First-principles data

Cu2ZnSiSe4 (space group Pmn21), Cu 2p core level, reference: copper, in space group 225 | r2SCAN meta-GGA | VBM-referenced binding energy (BE) 932.47 eV | core-level binding energy shift -0.23 eV | initial-state BE shift -1.36 eV | final-state part of the XPS binding energy shift 1.12 eV
MgMoO4 (space group I41/amd), electron transport | r²SCAN+SOC | maximum PF/τ at room temperature 8.9 ×10¹⁰ W/(m K² s) | maximum PF/τ at 600 K 23 ×10¹⁰ W/(m K² s) | maximum PF/τ at 900 K 30 ×10¹⁰ W/(m K² s)
Al2CaGa2 (space group I4/mmm) | r2SCAN meta-GGA | square root of the c-axis mean-square displacement (MSD) of Ca at 298 K 0.110 Å | √⟨u_⊥c²⟩ of Ca at 298 K 0.104 Å | square root of the c-axis mean-square displacement (MSD) of Ga at 298 K 0.082 Å | √⟨u_⊥c²⟩ of Ga at 298 K 0.100 Å | square root of the c-axis mean-square displacement (MSD) of Al at 298 K 0.093 Å | √⟨u_⊥c²⟩ of Al at 298 K 0.098 Å
PS2Se2Y (space group P-1), T = 600 K | r²SCAN+rVV10 | phonon frequency below which 50% of the heat is carried 30 1/cm | phonon frequency below which 90% of the heat is carried 89 1/cm
CaO6Ru2 (space group Pnma) | HSE06 hybrid DFT | electronic contribution to the dielectric constant 9.90 | real part of the refractive index 3.15 | double refraction 0.452 | reflectance R (hν < E_g) 0.268 | electronic contribution to the polarizability 18.6 Å³ per formula unit
graphite (C) (space group P63/mmc) | r²SCAN+rVV10 | axial thermal expansivity (1/a)(da/dT) at room temperature -1.3 ×10⁻⁶ K⁻¹ | thermal expansion coefficient along the b axis at room temperature -1.3 ×10⁻⁶ K⁻¹ | α_c(300 K) 24.0 ×10⁻⁶ K⁻¹; vs experiment: linear thermal expansion coefficient 1 10⁻⁶/K (graphite, in the basal plane, mean coefficient), linear thermal expansion coefficient 27 10⁻⁶/K (graphite, along c, 293 K)
Ba2Cu5S6Y (space group C2/m), electron transport | r²SCAN+SOC (remark: The undoped crystal's own electrons and holes change the coefficient by 10 μV/K or more up to 10¹⁸ per cm³ at 900 K, and the second set's often at heavier doping and lower temperature too. Those values hang on the gap, and on giving electrons and holes the same relaxation time. r2SCAN usually makes a gap too narrow. HSE06 gives these bands a gap of 1.83 eV) | peak thermoelectric power factor per relaxation time at 600 K for a thermopower magnitude of 100 μV/K or more 13 ×10¹⁰ W/(m K² s)
PbFCl-type BaFI, T = 600 K | r²SCAN+rVV10 | median mean free path of heat carriers 4.7 nm | median group speed of heat-conducting phonon modes 1.7 km/s | median heat-carrier lifetime 2.8 ps
GeNb3S6 (space group P63/mcm) | r²SCAN+SOC (remark: The undoped crystal's own electrons and holes change the coefficient by 10 μV/K or more up to 10²¹ per cm³ at 300 K, up to 10²¹ at 600 K and up to 10²¹ at 900 K, and the second set's often at heavier doping and lower temperature too. Those values hang on the overlap, and on giving electrons and holes the same relaxation time. r2SCAN can close a real gap. HSE06 gives these bands no gap) | ratio of electrical conductivity to relaxation time at room temperature without doping 110 ×10¹⁸ per Ω m s | ratio of electrical conductivity to relaxation time at 600 K without doping 110 ×10¹⁸ per Ω m s | ratio of electrical conductivity to relaxation time at 900 K without doping 100 ×10¹⁸ per Ω m s
Ca5Se4Te (space group I4/m) | HSE06 hybrid DFT | electronic contribution to the dielectric constant 5.17 | real part of the refractive index 2.27 | double refraction 0.000 | reflectance R (hν < E_g) 0.151 | electronic contribution to the polarizability 37.5 Å³ per formula unit
HgMgS4Zn2 (space group I-42m) | r2SCAN meta-GGA | elastic constant C11 85.6 GPa | elastic constant C12 57.7 GPa | elastic constant C13 58.7 GPa | elastic constant C33 93.2 GPa | elastic constant C44 33.8 GPa | elastic constant C66 37.1 GPa
Be2MgP2 (space group P-3m1) | r2SCAN meta-GGA | atomic volume 14 A^3/atom
AsPO5 (space group P212121) | r2SCAN meta-GGA | highest linear electro-optical (Pockels) coefficient 0.37 pm/V | maximum electro-optic figure of merit n³r 2.03 pm/V | highest n³r normalized by the relative permittivity in the field direction 0.27 pm/V
Cd8Te7Se (space group F-43m) | r2SCAN meta-GGA | ⟨ε_static⟩ 10.5 | mean polar phonon frequency 21 meV | mean energy of the phonon modes ⟨E_ph⟩ 13 meV
RbTbTe3Zn (space group Cmcm) | r²SCAN+rVV10 | average Rb vibrational frequency ω_av 68 1/cm | average Tb vibrational frequency ω_av 93 1/cm | average Zn vibrational frequency ω_av 127 1/cm | average Te vibrational frequency ω_av 100 1/cm
BeN4Si2Zn (space group I-4) | r2SCAN meta-GGA | vibrational frequency with the highest IR intensity 734 1/cm | integrated IR intensity (strongest peak) 2353 km/mol | total infrared intensity 8760 km/mol | highest polar longitudinal optical phonon frequency 1045 1/cm
S2Se2SiSr2 (space group P21/m), free holes | r²SCAN+SOC | thermopower S with 1e+18 carriers/cm³ at 600 K 588 μV/K | thermopower S with 1e+19 carriers/cm³ at 600 K 391 μV/K | thermopower S with 1e+20 carriers/cm³ at 600 K 205 μV/K | thermopower S with 1e+21 carriers/cm³ at 600 K 61 μV/K
HfS2 (space group R-3m) | r²SCAN+rVV10 | square root of the c-axis mean-square displacement (MSD) of Hf at 298 K 0.126 Å | √⟨u_⊥c²⟩ of Hf at 298 K 0.077 Å | square root of the c-axis mean-square displacement (MSD) of S at 298 K 0.102 Å | √⟨u_⊥c²⟩ of S at 298 K 0.087 Å
As3Be2Ge2P (space group C2) | r²SCAN+SOC (remark: The undoped crystal's own electrons and holes change the coefficient by 10 μV/K or more up to 10¹⁸ per cm³ at 900 K, and the second set's often at heavier doping and lower temperature too. Those values hang on the gap, and on giving electrons and holes the same relaxation time. r2SCAN usually makes a gap too narrow. HSE06 gives these bands a gap of 1.24 eV) | undoped Seebeck coefficient along the best-conducting direction at 600 K 110 μV/K | undoped Seebeck coefficient along the best-conducting direction at 900 K 72 μV/K | 600 K undoped thermopower along the axis of second-highest σ -15 μV/K | 900 K undoped thermopower along the axis of second-highest σ 8 μV/K | thermopower S at 600 K (undoped, direction of third-highest electrical conductivity) 75 μV/K | thermopower S at 900 K (undoped, direction of third-highest electrical conductivity) 104 μV/K
Al3O7P (space group R3m) | r2SCAN meta-GGA | average Al vibrational frequency ω_av 441 1/cm | average P vibrational frequency ω_av 676 1/cm | average O vibrational frequency ω_av 541 1/cm
Ba3O9Sb2Zn (space group P-3m1) | r2SCAN meta-GGA | square root of the c-axis mean-square displacement (MSD) of O at 298 K 0.088 Å | √⟨u_⊥c²⟩ of O at 298 K 0.088 Å
BaO2Pd (space group Cmcm), T = 300 K | r2SCAN meta-GGA | 3rd-order/2nd-order force ratio in percent for thermal displacements with classical statistics 17 | percent of heat-carrying phonon scattering due to four-phonon processes 6 | percentage of lattice thermal conductivity from wave-like tunnelling 2
Bi3InSe8Sn2 (space group C2/m) | r²SCAN and r²SCAN+rVV10 | highest polar longitudinal optical phonon frequency 198 1/cm
pyrochlore Hf2O7Y2 | r2SCAN meta-GGA | static dielectric constant ε_0 36
CoO8Pt3 (space group R-3m), T = 300 K | r²SCAN+rVV10 | 3rd-order/2nd-order force ratio in percent for thermal displacements with classical statistics 11 | percent of heat-carrying phonon scattering due to four-phonon processes 4 | percentage of lattice thermal conductivity from wave-like tunnelling 0.00
ClHoMoO4 (space group C2/m), T = 300 K | r2SCAN meta-GGA | lattice thermal conductivity along the a axis within a single 100 nm grain 1.6 W/m-K | lattice thermal conductivity along the b axis within a single 100 nm grain 1.5 W/m-K | κ_L along c in a single 100 nm grain 1.8 W/m-K
AgF4In (space group P21/c), electron transport | r²SCAN+SOC | thermopower S with 1e+18 carriers/cm³ at 600 K -487 μV/K | thermopower S with 1e+19 carriers/cm³ at 600 K -291 μV/K | thermopower S with 1e+20 carriers/cm³ at 600 K -118 μV/K
chalcopyrite BeP2Si, T = 600 K | r2SCAN meta-GGA | 3rd-order/2nd-order force ratio in percent for thermal displacements with classical statistics 20 | percent of heat-carrying phonon scattering due to four-phonon processes 12 | percentage of lattice thermal conductivity from wave-like tunnelling 1
AcN6TmW2 (space group C2/c) | r2SCAN meta-GGA (remark: 4f levels left out) | convex hull distance ΔE_hull 0.0 meV/atom | ρ_calc 9.05 g/cm³ | E_form (SOC) -1.240 eV atom⁻¹
PbSnTe2 (space group R3m), T = 300 K | r²SCAN+rVV10 | median mean free path of heat carriers 11 nm | median group speed of heat-conducting phonon modes 1.2 km/s | median heat-carrier lifetime 9.2 ps
BrLaO (space group P4/nmm), free holes | r²SCAN+SOC | thermopower S with 1e+18 carriers/cm³ at 600 K 718 μV/K | thermopower S with 1e+19 carriers/cm³ at 600 K 520 μV/K | thermopower S with 1e+20 carriers/cm³ at 600 K 328 μV/K | thermopower S with 1e+21 carriers/cm³ at 600 K 156 μV/K
CaSnSr (space group Pnma), T = 300 K | r2SCAN meta-GGA | median mean free path of heat carriers 25 nm | median group speed of heat-conducting phonon modes 1.9 km/s | median heat-carrier lifetime 13 ps